compound & space group & system & theory & result \\
\hline
Cs3Na2LiSb2 & P63/mmc & gap: HSE06, wavelength: 589, thickness: 50 & r²SCAN with independent particles and HSE06's gap, at long wavelengths & long-wavelength refractive index (IPA) 2.52; IPA birefringence Δn(0) in the static limit 0.041 \\
Ga5Pr3O12 garnet & - & - & PBEsol with Hubbard-I f levels & calculated band gap in the Hubbard-I approximation (zero or set by a 4f level) 0.0 eV \\
Mg2SbN3 & #63 & - & r²SCAN+rVV10 & atomic volume 12.6 Å3/atom \\
LaHfN2 & R-3m & - & DFT (r2SCAN) & room-temperature resistivity 21.6 micro-ohm cm \\
HfMg2Li2Se5 & #12 & - & hybrid DFT (HSE06) & calculated energy band gap 2.13 eV \\
LuAs2P3 & #11 & gap: G0W0, wavelength: 1064, thickness: 500 & DFT (r2SCAN) & calculated Kane energy E_P of the lowest direct interband transition 0.37 eV \\
Hg3AsBr3 & P-3m1 & - & HSE06+D3 & magnetic moment per atom 0.00 μB per atom \\
Bi3PbSc3Th & #160 & - & DFT (PBEsol) & theoretical density 8.94 g/cc; N(E_F) 0.26 per eV per atom \\